Simulation summary

| formula | symmetry | method | reflectance (450 nm) [%] | reflectance (550 nm) [%] | reflectance (633 nm) [%] | reflectance (650 nm) [%] |
|---|---|---|---|---|---|---|
| YMg5Ag6 | P2/m | r2SCAN meta-GGA | 72 | 76 | 76 | 75 |